| compound | space group | case | method | remark | result |
|---|---|---|---|---|---|
| SrBi2SnO6 | R3 | - | HSE | - | theoretical max. energy gap near E$_F$ 4.060 eV; theoretical gap between the highest occupied and lowest unoccupied levels 4.060 eV |
| Ta$_2$ZnBrCl$_5$ | Cm | - | rev-vdW-DF2 | - | theoretical energy band gap 0.0 eV |
| LaNiAl$_4$Ge$_2$ | R$\bar{3}$m | - | r²SCAN | - | average DOS within approximately ±0.4 eV of the Fermi level 0.220 states/eV per atom |
| Sc4NiCu2Ga | R-3m | - | PET-OMat-S (machine-learned potential) | - | formation energy from the elements -0.4 eV atom⁻¹ |
| wurtzite-stannite copper cadmium germanium sulfide | Pmn2$_1$ | Br$_{S}$ center (site 2 of 3), 1 out of 16 | PBEsol+D3(BJ) | - | net spin magnetic moment per cell 0.926 μ_B; largest single-site spin moment (m$_{max}$) 0.131 μ_B |
| CuGaAl | P4/nmm | - | PET-OMat-S (machine-learned potential) | - | bulk modulus B 85 GPa |
| vanadium ditelluride | R3m | - | vdW-DF2 | - | average DOS within approximately ±0.2 eV of the Fermi level 0.463 states/eV per atom; Fermi velocity averaged over the Fermi surface 1.834 10⁵ m/s; spin polarization near E$_F$ -55.17 %; largest single-site spin moment (m$_{max}$) 0.906 μ_B |
| Hf5Zn | Cmmm | (010) surface, 19.4 Å film | EV93 | - | work function 3.4 eV |
| Ge$_4$Si$_{11}$C | Cm | neutral V$_{Ge}$ center (site 2 of 4), 32-atom host supercell | r²SCAN+SOC | - | average DOS within approximately ±0.4 eV of the Fermi level 0.151 states/eV per atom |
| Nb$_2$VMo | F$\bar{4}$3m | (110) face, slab thickness = 6.7 Å | PET-OMat-S (machine-learned potential) | - | E$_{surf}$ 2.2 J m⁻² |
| Ba$_2$SrZn | P4mm | (110) face, slab thickness = 5.7 Å | vdW-DF2 | doubtful: it includes the strain energy of another functional's geometry | E$_{surf}$ 0.3 J m⁻² |
| 3C-BaOsO$_3$ | - | neutral V$_{Ba}$ center, 35-atom cell, chemical potentials of the pure elements | HSE | doubtful: it includes the strain energy of another functional's geometry | energy of formation 5.1 eV |
| zincblende aluminum arsenide | F$\bar{4}$3m | Cl$_{As}$ center, 1 out of 27 | HSE | doubtful | substitution energy 2.4 eV |
| In3GaP2As2 | Fmm2 | neutral P vacancy, 32-atom cell, from the pure elements | SevenNet-l3i5 (machine-learned potential) | - | energy of formation 2.2 eV |
| NbTeSeI$_2$ | C2/m | - | LDA | - | electron effective mass 0.73 m_0 |
| ScInGa$_2$Al$_3$N$_7$ | Cm | - | LDA | doubtful: it includes the strain energy of another functional's geometry | formation energy from the elements -1.4 eV atom⁻¹ |
| Ti$_2$Ir | I4/mmm | (100) face, slab thickness = 7.6 Å | r²SCAN | - | E$_{surf}$ 2.9 J m⁻² |
| Ta$_2$Ru | P4/mmm | (110) face, slab thickness = 4.5 Å | LDA | - | work function 4.7 eV |
| ZrCo$_4$Au | F$\bar{4}$3m | neutral V$_{Au}$ center, 24-atom host supercell | PBEsol+DMFT | - | long-time d-shell moment in the paramagnet (maximum over sites) 0.706 μ_B; max. instantaneous d moment 1.564 μ_B |
| Ga$_3$SiCPN$_2$ | Pm | - | r²SCAN | - | density 4.947 g/cc; average distance from each atom to its closest neighbor 1.956 angstrom; length of lattice vector a 5.407 angstrom; b 3.314 angstrom; c lattice constant 5.774 angstrom; β (conventional cell) 90.71 ° |
| Rb$_2$CoNi$_2$S$_4$ | Fmmm | neutral V$_{Co}$ center, 36-atom host supercell | r²SCAN | - | average outward movement of the atoms coordinating the defect site 0.192 angstrom; largest host-atom relaxation distance 0.237 angstrom |
| LaIrGeN | P4/nmm | (100) surface, 8.1 Å film | GGA-PBEsol | - | average DOS within approximately ±0.2 eV of the Fermi level 0.304 states/eV per atom |
| K2Cu2GeS4 | P2/c | Ca substituting for K (site 2 of 2), 1 in 8 | GGA-PBEsol | - | substitution energy -0.2 eV |
| NbNiSi | Pnma | - | HSE | - | average DOS within approximately ±0.4 eV of the Fermi level 0.402 states/eV per atom |